Calculated properties

CCSD(T) with measured sublimation enthalpies and rev-vdW-DF2's formation energy of the solid run on reaction Mo(C6H6)2(g) + 3 SiH2Cl2(g) → MoSi2(s) + 2 C6H6(g) + SiCl2(g) + H2(g) + 4 HCl(g) finished: reaction enthalpy at 298 K = 1.06 eV
ωB97M-V with measured sublimation enthalpies and rev-vdW-DF2's formation energy of the solid run on reaction 6 Al(C2H5)3(g) + 1/2 [ScI3]2(g) → Al3Sc(s) + 3 Al(C2H5)2I(g) + 6 C2H4(g) + 6 C2H6(g) (remark: this method missed its lab check) finished: reaction enthalpy at 298 K = 0.56 eV